First-principles data

reaction IF₇(g) + e⁻ → IF₆⁺(g) + F⁻(g) + e⁻
functional: r²SCAN-D4//ωB97X-D3(BJ)
remark: not checked against measurements
thermochemical onset at 0 K: 8.74 eV

amorphous InGaZnO_x (In/Ga/Zn molar ratio 2/1/1), In atom (neighbours O at 2.11, 2.13, 2.15, 2.20 and 2.34 Å; nearest metal Ga at 2.96 Å; 2.34 Å from the defect) at an O vacancy (charge +1; the missing O was bonded to 4 In; nearest metals In at 1.9 Å, In at 2.3 Å, In at 2.5 Å, In at 2.7 Å and In at 3.6 Å)
functional: DFT (r2SCAN)
remark: not checked against measurements; a learned potential made the glass; this method's Ga and In couplings were 30 to 70% too small in two measured radicals; the isotropic part lacks core polarization; this form is never the stable one in HSE06
¹¹⁵In isotropic hyperfine coupling constant: 320 MHz
principal hyperfine parameter Aii of ¹¹⁵In (smallest in magnitude): 300 MHz
intermediate-magnitude principal value of the ¹¹⁵In hyperfine tensor: 303 MHz
¹¹⁵In A-tensor principal value (largest by absolute value): 358 MHz

gaseous SbOBr2⁻, singlet, anion of: dibromooxoantimony
functional: ωB97X-D3(BJ)
zero point energy (ZPE): 0.105 eV

the gas-phase dissociative electron attachment e⁻ + Ru(CO)3(PF3) → Ru(CO)3⁻ + PF3
functional: PBE0-D3(BJ)//ωB97X-D3(BJ)
remark: not checked against measurements
thermochemical onset at 0 K: -0.06 eV

gaseous ZnMe(GeH3), name: (germyl)(methyl)zinc
functional: CCSD(T)//ωB97X-D3(BJ)
remark: not checked against measurements
first vertical ionization energy: 9.14 eV
adiabatic ionization potential: 8.61 eV
adiabatic electron affinity (AEA): 0.01 eV
vertical detachment energy of the anion: 0.78 eV

oxidation of the Si–Ge linkage in the SiGe model compound Si(GeH₃)₂(OH)–GeH₃ with AcOOH in H2O, 1 M etchant, +3 explicit H2O, multi-step oxidation
functional: LC-ωPBE-D3(BJ)/SMD//B3LYP-D4
remark: this method missed its lab check
Gibbs free energy of the reactant complex relative to the separated reactants at 25 °C: 16.8 kJ/mol
free energy of activation from the separated reactants to the first transition state at 25 °C (Si–O bond formation with 2 hydrogen transfers): 85.3 kJ/mol
free energy of the adduct intermediate relative to the isolated reactants at 25 °C: 87.3 kJ/mol
Gibbs free energy of TS2 (Ge–O bond formation, Si–Ge and O–O bond cleavage) relative to the separated reactants at 25 °C: 106.9 kJ/mol
product-complex free energy at 25 °C, referenced to the free reactants: -432.3 kJ/mol

gas-phase dissociative ionization e⁻ + BeMe → Be⁺ + CH3 + 2 e⁻
functional: B2GP-PLYP-D3(BJ)//ωB97X-D3(BJ)
remark: not checked against measurements
thermochemical onset at 0 K: 11.20 eV

Al_In-H complex near the amorphous Al₂O₃/bixbyite In₂O₃(001) interface, in bixbyite In₂O₃, 1.1 Å from interface 1
functional: hybrid DFT (HSE06)
remark: one site in one model; not checked against measurements
reaction energy ΔE for passivation with a reservoir of H₂ molecules and the Fermi level in the middle of the bixbyite In₂O₃ band gap (exothermic if ΔE < 0): -2.54 eV

amorphous SiO₂ film surface with an areal OH density of 4.1/nm², reaction Ru(chd)(CO)3 → Ru(chd)(CO)2* + CO (Ru(chd)(CO)3 = tricarbonyl(1,3-cyclohexadiene)ruthenium) at a full inhibitor layer of (dimethylamino)trimethylsilane (bound by SiMe3(NMe2) + H* → SiC3H9* + C2H7N; 2.8 per nm²), less one molecule per cell,, slab cell with a surface area of 1.45 nm²
functional: r²SCAN+rVV10
remark: not checked against measurements; one patch of a glass that a learned potential made; the slab has a lower form
ETS − E(separated reactants): 1.03 eV
energy barrier with respect to the adsorbed state: 1.72 eV
ΔE‡ shift of the TS level by the inhibitor (inhibited − uninhibited, best site on each): 0.16 eV

indium phosphide [#216], tensile axis [100], superimposed isotropic tension held at 2 GPa, remaining stresses relaxed, with the hydrostatically expanded crystal as the stress and strain reference
functional: DFT (r2SCAN)
In-P bond length (most elongated bond of this type) under a tensile strain of 12.5%: 2.642 angstrom
In-P bond length (most elongated bond of this type) under a tensile strain of 15%: 2.659 angstrom
In-P bond length (most elongated bond of this type) under a tensile strain of 17.5%: 2.677 angstrom
In-P bond length (most elongated bond of this type) under a tensile strain of 20%: 2.696 angstrom
In-P bond length (most elongated bond of this type) under a tensile strain of 22.5%: 2.717 angstrom
In-P bond length (most elongated bond of this type) under a tensile strain of 25%: 2.739 angstrom

pre-reactive complex in the gas-phase insertion reaction of Al(CH₃)₂Cl with SiCl₂ to give Al(SiCl₂CH₃)(CH₃)Cl, multiplicity = 1
functional: ωB97X-D3(BJ)
aluminum–carbon distance for the bond that the reaction cleaves: 1.94 angstrom
Al-C Mayer bond order (bond broken by the reaction): 1.12
Al–Si separation for the bond created by the reaction: 3.29 angstrom
Mayer bond order for the aluminum–silicon bond established in the course of the reaction: 0.02
Si–C separation for the bond created by the reaction: 4.31 angstrom
Mayer bond order for the silicon–carbon bond established in the course of the reaction: 0.00

F adsorbed on clean RuAl(110), coverage 1.0 nm⁻², A = 1.00 nm² per surface cell
functional: rev-vdW-DF2//r²SCAN+rVV10
remark: r2SCAN+rVV10 missed its lab check on level shifts; r2SCAN+rVV10's magnetism here may be an artefact
φ: 5.07 eV
ΔΦ relative to the unmodified surface: 0.14 eV